4H-SiC [P63mc], substitutional Pd on the Si site, 4H phase, h site of the Si sublattice, -1 charge state, spin moment 3 μB, excluding scattering by free carriers, isotropic average by HSE06 (partly with r²SCAN force constants) + T-matrix and Boltzmann transport (remark: the same calculation in r2SCAN missed its lab check on dopants that give free carriers; the defect's scattering is probably a little low; leaves out scattering by the defect's spin or reorientation; rough, as it's largely extrapolated to long waves; from a small supercell, whose images affect the defect strongly) -> lattice thermal conductivity at 300 K for a defect concentration of 1 × 10²¹ cm⁻³ 57.7 W/(m·K)